Simulation summary

In2BiO2 [No. 69] was studied in HSE, where its density of states within about 0.4 eV of the Fermi level equals 0.247 states/eV per atom.

Au3InSb2 [Cmcm] was studied in GAM (remark: doubtful: it includes the strain energy of another functional's geometry), where its formation energy equals 0.11 eV per atom.